Computed values

Al<sub>2</sub>PtNi<sub>2</sub>CoMn<sub>2</sub> (P-4m2, tetragonal) by r2SCAN => unscreened Drude plasma energy 5.78 eV, unscreened plasma energy (minimum over polarisation directions) 5.54 eV, lowest-energy plasmon 16.54 eV, fraction of incident sunlight absorbed by an opaque specimen 43 %, T<sub>lum</sub> (film thickness 10 nm) 32 %, hyperbolic window width 0.00 eV